Calculated properties

Calculations on hafnium on the molybdenum site (HfMo) in MgMoN2 in #194 (Hf doping level: 12.5%) with DFT (r2SCAN) yield a lattice constant a of 2.942 Å, a lattice constant c of 10.50 Å, a mean distance from the doped site to its 6 nearest neighbours of 2.170 Å and a change in volume per atom of 1.982 %.

With DFT (r2SCAN), we obtain for chlorine on the oxygen site (ClO) in BeO in #216 (on 1 of 27 sublattice sites) a lattice constant a of 3.840 Å, a mean distance from the doped site to its 4 nearest neighbours of 1.987 Å and a change in volume per atom of 3.523 %.